LDA gives RbCdInCl6 [P312] an electron effective mass of 0.55 electron masses.
vdW-DF-C09 predicts that a (100)-oriented surface of Cs2NiBr5 [I4mm] (15.0 Å thick film) (remark: doubtful: it includes the strain energy of another functional's geometry) has a surface energy of 0.26 J/m².